Calculated properties

At the HSE06 hybrid DFT level, Cu6Pd2Sn3Sb [Pmm2] shows a calculated energy band gap of 0.00 eV.
At the GGA-PBEsol level, TiTa7 [P4/mmm] (-1% uniaxial strain along [001]) shows a DOS near EF (about ±0.2 eV) of 1.515 states/eV per atom, a strain energy of 0.920 meV per atom and a uniaxial tensile stress (negative in compression) of -1.657 GPa.
At the SevenNet-l3i5 (machine-learned potential) level, Zr2FeCo2 [Immm] shows an E_f of -0.28 eV per atom.
According to HSE06 hybrid DFT, MgCd2Sn2Te5 [R-3m] has a volume per atom of 29.2 Å³ per atom.
According to SevenNet-0 (machine-learned potential), Cd2Hg2STe3 [P3m1] (-1% biaxial strain in the (0001) plane) has a volume per atom of 33.8 Å³ per atom.
According to r2SCAN meta-GGA, Ti5Co [Cmmm] has a volume per atom of 15.6 Å³ per atom.
According to PET-OMat-S (machine-learned potential), Tl2BaPb2Te4 [C2/m] has a lowest ω_opt(Γ) (< 0 if imaginary) of 10.49 cm^-1.
At the vdW-DF level, BaSrMnO4 [I4mm] shows a magnetic moment per atom of 0.00 μB/atom.
According to r2SCAN meta-GGA, Hf3Zr3N2 [R32] has an a of 5.605 Å, a unit cell dimension c of 15.65 Å, a mass density of 9.795 g/cm3, a mean NN distance of 2.241 Å, a shortest Hf–neighbor distance in the first coordination shell of 2.220 Å and a d_max from Hf to its first coordination shell of 2.220 Å.
According to r2SCAN meta-GGA, CsCl-type RuGa (-0.75% biaxial strain in the (001) plane) has a DOS near EF (about ±0.2 eV) of 0.831 states/eV per atom, a mean Fermi speed of 5.106 10⁵ m/s, a strain energy of 1.684 meV per atom and a mean in-plane stress (negative in compression) of -2.457 GPa.
According to MACE-MPA-0 (machine-learned potential), Pb3SSeTe [P3m1] has a volume per atom of 30.9 Å³ per atom.
At the GGA-PBEsol level, CaMn2Sb2 [P-3m1] (+3% biaxial strain in the (0001) plane) (remark: not the ground state) shows a magnetic moment per atom of 1.26 μB/atom.
According to SevenNet-0 (machine-learned potential), ZrSiS4 [I4_1/amd] has a Voigt–Reuss–Hill shear modulus of 25.99 GPa, a Young's modulus (Voigt–Reuss–Hill average) of 69.70 GPa, an elastic stiffness constant C11 of 95.03 GPa, an elastic stiffness constant C12 of 37.21 GPa, an elastic stiffness constant C13 of 67.20 GPa and an elastic stiffness constant C33 of 187.8 GPa.
According to GGA-PBEsol, NiPd3 [Cmmm] (on the lattice of PtPd3) has a bulk modulus B of 141 GPa.
According to GGA-PBEsol, Sr3MoO6 [P2_1/c] has a volume per atom of 14.4 Å³ per atom.
At the GGA-PBEsol level, K2Sn2O5 [C2/m] shows a calculated energy band gap of 1.33 eV.